Simulation summary

Compound & Space group & System & Method & Remark & Polycrystalline longitudinal sound velocity [km s⁻¹] & Aggregate shear-wave velocity V_S [km s⁻¹] & Elastic Debye temperature θ_D [K] \\
\hline
Ti3VC2P2 & P-3m1 & - & GGA-PBEsol & - & 8.641 & 4.896 & 711.5 \\
HfMnIrGe & F-43m & - & vdW-DF3-opt1 & - & 4.688 & 2.245 & 308.0 \\
Pd3Sb & Pm-3m & - & PET-OMat-S (machine-learned potential) & - & 4.134 & 1.759 & 231.8 \\
NbRuCoAl & Pmmm & - & HSE06 & - & 6.415 & 3.591 & 492.9 \\
Cs2HfF6 (cesium hexafluorohafnate) & Fm-3m & - & SevenNet-0 (machine-learned potential) & - & 2.099 & 1.051 & 123.3 \\
Hf3GaC & Pm-3m & - & PET-OMat-S (machine-learned potential) & - & 4.487 & 2.412 & 308.1 \\
HfMnRhCo & F-43m & - & PET-OMat-S (machine-learned potential) & - & 4.627 & 2.430 & 328.8 \\
FeCo4Pt & F-43m & in the unit cell of NbCo4Pt & MACE-MPA-0 (machine-learned potential) & - & 5.312 & 2.867 & 409.7 \\
YPtMn & Pmma & - & GGA-PBEsol & not the ground state & 4.141 & 2.051 & 257.6 \\
cubic nickel diphosphide & - & - & GGA-PBEsol & - & 7.708 & 4.499 & 630.1 \\
TaVCo6 & Pmm2 & - & r²SCAN & doubtful & 5.463 & 2.801 & 411.9 \\
TaRuNi4 & F-43m & - & SevenNet-0 (machine-learned potential) & - & 5.213 & 2.412 & 350.7 \\
ZrPdPb & F-43m & in the unit cell of TiPdPb & MACE-MPA-0 (machine-learned potential) & - & 4.396 & 1.944 & 236.4 \\
TaMo2 & Fd-3m & - & PET-OMat-S (machine-learned potential) & - & 4.853 & 1.988 & 259.6 \\
TiNbCo6 & Fm-3m & - & PET-OMat-S (machine-learned potential) & - & 6.227 & 3.441 & 501.7 \\
NbW2 & Fd-3m & on the lattice of ZrW2 & PET-OMAD-S (machine-learned potential) & - & 4.658 & 2.343 & 297.6 \\